We ran HSE12 on the rhombohedral K<sub>4</sub>ZnSb<sub>2</sub> (11-20) surface in R-3m, no. 166 (11.9 Å thick) and found that its ionisation energy is 3.39 eV.
When monoclinic Cd<sub>2</sub>ZnS<sub>2</sub>Te in Cm, no. 8 is calculated with r2SCAN meta-GGA (remark: doubtful), the hole effective mass (harmonic mean over directions) is 0.606 m₀.
When tetragonal MgPt<sub>2</sub> in I4<sub>1</sub>/amd, no. 141 is calculated with r2SCAN meta-GGA, the length of lattice vector a is 3.918 angstrom and the c-axis lattice parameter is 24.03 angstrom.
We ran r2SCAN meta-GGA on a Ni-on-Ir substitution (Ni<sub>Ir</sub>) in hexagonal Zr<sub>5</sub>Ir<sub>3</sub> in P6<sub>3</sub>/mcm, no. 193 (1 in every 12 substituted) and found that its substitution energy E<sub>sub</sub> is 1.53 eV.
When cubic YRuRhSn in F-43m, no. 216 is calculated with DFT (PBEsol), the lowest Γ-point phonon frequency excluding acoustic modes (imaginary reported as negative) is 161.8 cm⁻¹.
We ran optB88-vdW on a Ta-on-Nb substitution (Ta<sub>Nb</sub>) in orthorhombic Ti<sub>2</sub>NbB<sub>4</sub> in Immm, no. 71 (1 in every 5 substituted) and found that its electronic DOS in a window of about ±0.4 eV centered on the Fermi energy is 0.329 states/eV per atom.
When MgCoCrS4 in Imma is calculated with PBEsol+U, the computed highest occupied to lowest unoccupied eigenvalue gap is 0.000 eV.
When the trigonal Y<sub>3</sub>PTe<sub>2</sub> (10-10) surface in P-3m1, no. 164 (10.7 Å thick) is calculated with AM05 (remark: doubtful: it includes the strain energy of another functional's geometry), the surface energy per unit area is 1.16 J/m^2.
When the hexagonal Mg<sub>6</sub>ZnIn<sub>2</sub> (10-10) surface in P-62m, no. 189 (7.0 Å thick) is calculated with mBEEF (remark: doubtful: it includes the strain energy of another functional's geometry), the surface energy per unit area is 0.68 J/m^2.
We ran HSEsol on the (110) surface of FeN4 in P-1 (3.6 Å film) and found that its ionisation energy is 5.22 eV.
When a sheet of Hf2Zr2SnS10 in C2/m (2 layers) is calculated with r²SCAN+D3(BJ), the cleavage energy is 0.35 J/m^2.
We ran HSE06 hybrid DFT on a fluorine substitutional on oxygen in tetragonal Ba2HfNbO6 in #139 (1/18 substitution) (remark: doubtful: the cell isn't fully relaxed) and found that its substitution energy E<sub>sub</sub> is 1.07 eV.
When tetragonal Cs<sub>2</sub>GeCl<sub>5</sub>I in I4mm, no. 107 is calculated with M05, the computed band-gap energy is 2.99 eV.
We ran HSE12s on a neutral Al self-interstitial (Al<sub>i</sub>) in orthorhombic ScAl<sub>2</sub> in Cmmm, no. 65 (72 atoms/cell) and found that its electronic DOS in a window of about ±0.4 eV centered on the Fermi energy is 0.331 states/eV per atom.
When a neutral W vacancy (next to 4 S and 2 Se) in WSSe in Pmma (24-atom cell, from the pure elements) is calculated with rev-vdW-DF2 (remark: doubtful: it includes the strain energy of another functional's geometry), the formation energy is 5.50 eV.
We ran r²SCAN+rVV10 on the (010) face of orthorhombic SrCuCo2F8 in #65 (film thickness 10.8 Å) (remark: doubtful: so small a gap may close between the k-points) and found that its computed band-gap energy is 0.04 eV.
We ran HISS on the tetragonal SrNi<sub>2</sub>Si<sub>2</sub> (101) surface in I4/mmm, no. 139 (11.2 Å thick) and found that its computed band-gap energy is 0.00 eV.
When monoclinic Sr<sub>2</sub>HfPtO<sub>6</sub> in C2/m, no. 12 is calculated with rev-vdW-DF2, the computed largest energy gap near the Fermi level is 1.755 eV and the computed highest occupied to lowest unoccupied eigenvalue gap is 1.755 eV.
We ran r2SCAN meta-GGA on a Sb-on-Ge substitution (Sb<sub>Ge</sub>) (8-fold site) in monoclinic HfGe<sub>2</sub> in C2/c, no. 15 (1 in every 20 substituted) and found that its substitution energy E<sub>sub</sub> is 0.75 eV.
We ran r2SCAN meta-GGA on N substituting for O in Cs3TeO3F3 in R3 (1 in 9) and found that its substitution energy E<sub>sub</sub> is 4.93 eV.
When the tetragonal LaIr<sub>2</sub>SnSb (100) surface in P4/nmm, no. 129 (8.8 Å thick) is calculated with r²SCAN+SOC, the surface energy per unit area is 1.05 J/m^2.
When the rhombohedral RuTlF<sub>6</sub> (11-20) surface in R-3m, no. 166 (7.7 Å thick) is calculated with HISS, the ionisation energy is 10.17 eV.
When a neutral Cd vacancy (V<sub>Cd</sub>) (site 2 of 2) in monoclinic Cd<sub>2</sub>HgZn<sub>2</sub>Te<sub>5</sub> in Cm, no. 8 (30-atom supercell, elemental reference states) is calculated with r2SCAN meta-GGA (remark: doubtful), the formation energy is 2.37 eV.
When double perovskite CaHe<sub>2</sub>ZrF<sub>6</sub> is calculated with HSE06 hybrid DFT, the atomic volume is 15.7 Å³ per atom.